{"compound": "Hf4RuAlC2", "space_group": "P-6m2", "method": "PET-OMat-S (machine-learned potential)", "remark": "without LO-TO splitting", "highest optical phonon frequency at Γ [cm-1]": 549}
{"compound": "BaPd2Ga", "space_group": "Pmmn", "method": "GGA-PBEsol", "remark": "without LO-TO splitting", "highest optical phonon frequency at Γ [cm-1]": 232}